Calculated properties

At the Meep, on r²SCAN level, kotulskite (PdTe) (P63/mmc) shows a wire-grid polarizer extinction ratio at 365 nm of 12.4 dB and a WGP transmission T (λ = 365 nm) of 61 %. According to r2SCAN, Au2 Ba4 Sn21 (Fmm2) has a formation energy with respect to competing phases of 48 meV atom⁻¹ and a D(EF) of 0.35 per eV per atom. According to r2SCAN, Pr2 Sn4 Zn1 (Pnma) has a density of 7.32 g/cm3, a formation energy with respect to competing phases of 12 meV atom⁻¹ and a D(EF) of 0.34 per eV per atom. At the HSEsol level, tetragonal lead(II) titanate shows a magnetic moment of 0.0 Bohr magnetons per atom. According to r²SCAN+rVV10, a Cd2 Hg1 Mg3 Sb12(40-1) slab (C2) has a surface energy of 0.5 J/m². According to Boltzmann equation in PET-MAD, on a structure that the potential relaxed and DFT didn't, ordered Cd0.5Zn0.5CN2 (P2/m) (temperature: 300) has a phonon ⟨Γ/ω⟩ at 300 K (MLIP, BTE) of 12.53 %. According to r²SCAN+rVV10, Ba1 Li2 Si1 Te4 (I-42m) has an atomic volume of 31 Å^3/atom. According to r²SCAN+U, nickel tantalate (Pbcn) (remark: without LO-TO splitting) has a highest optical phonon frequency at Γ of 877 cm⁻¹.